formula  system  functional  remark  effective electron–electron correlation energy U [eV]
interstitial O in amorphous In-Zn oxide (In:Zn = 1:2)  at a site where it rests at charge 0 as a peroxide ion, with O bonded to Zn at 1.99 Å, In at 2.13 Å, Zn at 2.45 Å, and O bonded to Zn at 2.08 Å, In at 2.30 Å, In at 2.31 Å  HSE06 (relaxed in HSE06)  a learned potential made the glass; not checked against measurements, and a related check on crystals missed; one site in one model; includes a lasting rearrangement of the glass  -1.55
nitrogen incorporated in place of oxygen in an amorphous Ga-Zn-O network (Ga-to-Zn ratio of 2 to 1)  at the oxygen site bound to gallium at 1.83 and 1.94 Å and to zinc at 2.09 Å before defect formation  HSE  a learned potential made the glass; not checked against measurements, and a related check on crystals missed; a single hole may be bound too weakly; one site in one model; includes a lasting rearrangement of the glass  0.34